NaScS2 (space group P63/mmc), carriers: holes | full matrix elements in PBEsol, on HSE06's bands | hole mobility μh (full matrix elements): 32 cm2/V·s